compound; symmetry; functional; result
trigonal BiPb2Rb2Sb; P3m1; r2SCAN+rVV10; "main component V_zz of the EFG tensor at Bi -23.9 ×10²¹ V/m²; quadrupole asymmetry parameter for bismuth 0.00; Bi quadrupolar coupling magnitude 244 MHz; highest pure quadrupole resonance frequency of bismuth 40.6 MHz; main component V_zz of the EFG tensor at Sb -15.9 ×10²¹ V/m²; quadrupole asymmetry parameter for antimony 0.00"
orthorhombic PdRh2Mg3; Cmmm; DFT (r2SCAN); "main component V_zz of the EFG tensor at Rh -0.98 ×10²¹ V/m²; quadrupole asymmetry parameter for rhodium 0.07; main component V_zz of the EFG tensor at Pd 2.66 ×10²¹ V/m²; quadrupole asymmetry parameter for palladium 0.23; Pd quadrupolar coupling magnitude 42.5 MHz; highest pure quadrupole resonance frequency of palladium 12.6 MHz"
trigonal Sc4Rb2O7; P-31m; DFT (r2SCAN); "main component V_zz of the EFG tensor at Rb -8.62 ×10²¹ V/m²; quadrupole asymmetry parameter for rubidium 0.00; Rb quadrupolar coupling magnitude 27.8 MHz; highest pure quadrupole resonance frequency of rubidium 13.9 MHz"
tetragonal CuPt2Mn; P4/mmm; DFT (r2SCAN); "main component V_zz of the EFG tensor at Mn -1.66 ×10²¹ V/m²; quadrupole asymmetry parameter for manganese 0.53; Mn quadrupolar coupling magnitude 13.2 MHz; highest pure quadrupole resonance frequency of manganese 3.78 MHz; main component V_zz of the EFG tensor at Cu -1.50 ×10²¹ V/m²; quadrupole asymmetry parameter for copper 0.17"
tetragonal Au8Pd4Ca; I4/mmm; DFT (r2SCAN); "main component V_zz of the EFG tensor at Ca 1.32 ×10²¹ V/m²; quadrupole asymmetry parameter for calcium 0.00; Ca quadrupolar coupling magnitude 1.30 MHz; highest pure quadrupole resonance frequency of calcium 0.279 MHz; main component V_zz of the EFG tensor at Pd -4.42 ×10²¹ V/m²; quadrupole asymmetry parameter for palladium 0.53"
tetragonal ordered RhIn0.75Ga0.25; P4/mmm; DFT (r2SCAN); "main component V_zz of the EFG tensor at Ga -0.97 ×10²¹ V/m²; quadrupole asymmetry parameter for gallium 0.00; Ga quadrupolar coupling magnitude 4.02 MHz; highest pure quadrupole resonance frequency of gallium 2.01 MHz"
Ba3Al; Cmcm; DFT (r2SCAN); "main component V_zz of the EFG tensor at Al 2.24 ×10²¹ V/m²; quadrupole asymmetry parameter for aluminum 0.37; Al quadrupolar coupling magnitude 7.94 MHz; highest pure quadrupole resonance frequency of aluminum 2.32 MHz"
monoclinic CrBaRbS4; P21/m; r2SCAN+rVV10; "main component V_zz of the EFG tensor at Rb -2.58 ×10²¹ V/m²; quadrupole asymmetry parameter for rubidium 0.45; Rb quadrupolar coupling magnitude 8.31 MHz; highest pure quadrupole resonance frequency of rubidium 4.29 MHz; main component V_zz of the EFG tensor at Ba -4.92 ×10²¹ V/m²; quadrupole asymmetry parameter for barium 0.84"
ScRhB4; Cmmm; DFT (r2SCAN); "main component V_zz of the EFG tensor at Sc 0.23 ×10²¹ V/m²; quadrupole asymmetry parameter for scandium 0.46; Sc quadrupolar coupling magnitude 1.25 MHz; highest pure quadrupole resonance frequency of scandium 0.262 MHz; main component V_zz of the EFG tensor at Rh 1.62 ×10²¹ V/m²; quadrupole asymmetry parameter for rhodium 0.70"
orthorhombic Co3FeGe; Cmcm; DFT (r2SCAN); "main component V_zz of the EFG tensor at Fe -1.56 ×10²¹ V/m²; quadrupole asymmetry parameter for iron 0.12; main component V_zz of the EFG tensor at Ge 0.66 ×10²¹ V/m²; quadrupole asymmetry parameter for germanium 0.67; Ge quadrupolar coupling magnitude 3.15 MHz; highest pure quadrupole resonance frequency of germanium 0.505 MHz"
tetragonal Sn4CuPt3Y2; P-4m2; DFT (r2SCAN); "main component V_zz of the EFG tensor at Y 3.11 ×10²¹ V/m²; quadrupole asymmetry parameter for yttrium 0.20; main component V_zz of the EFG tensor at Cu -0.26 ×10²¹ V/m²; quadrupole asymmetry parameter for copper 0.00; Cu quadrupolar coupling magnitude 1.38 MHz; highest pure quadrupole resonance frequency of copper 0.690 MHz"
tetragonal Hg3BaSb; I4mm; r2SCAN+rVV10; "main component V_zz of the EFG tensor at Ba 3.78 ×10²¹ V/m²; quadrupole asymmetry parameter for barium 0.00; Ba quadrupolar coupling magnitude 21.6 MHz; highest pure quadrupole resonance frequency of barium 10.8 MHz; main component V_zz of the EFG tensor at Sb 17.5 ×10²¹ V/m²; quadrupole asymmetry parameter for antimony 0.00"
Li3PaSn2Se6; C2/m; DFT (r2SCAN); "main component V_zz of the EFG tensor at Pa 6.69 ×10²¹ V/m²; quadrupole asymmetry parameter for protactinium 0.50; main component V_zz of the EFG tensor at Sn 0.53 ×10²¹ V/m²; quadrupole asymmetry parameter for tin 0.03"
tetragonal ordered Ta0.5Nb0.5Zn; P4/mmm; DFT (r2SCAN); "main component V_zz of the EFG tensor at Ta 18.5 ×10²¹ V/m²; quadrupole asymmetry parameter for tantalum 0.00; Ta quadrupolar coupling magnitude 1417 MHz; highest pure quadrupole resonance frequency of tantalum 304 MHz; main component V_zz of the EFG tensor at Nb 7.10 ×10²¹ V/m²; quadrupole asymmetry parameter for niobium 0.00"
orthorhombic CoZrHf2; Pnma; DFT (r2SCAN); "main component V_zz of the EFG tensor at Hf 16.6 ×10²¹ V/m²; quadrupole asymmetry parameter for hafnium 0.51; Hf quadrupolar coupling magnitude 1351 MHz; highest pure quadrupole resonance frequency of hafnium 282 MHz; main component V_zz of the EFG tensor at Zr -4.79 ×10²¹ V/m²; quadrupole asymmetry parameter for zirconium 0.82"
monoclinic ThPbK2S4; P2/m; r2SCAN+rVV10; "main component V_zz of the EFG tensor at Pb 6.43 ×10²¹ V/m²; quadrupole asymmetry parameter for lead 0.17; main component V_zz of the EFG tensor at Th 19.5 ×10²¹ V/m²; quadrupole asymmetry parameter for thorium 0.68; Th quadrupolar coupling magnitude 1464 MHz; highest pure quadrupole resonance frequency of thorium 408 MHz"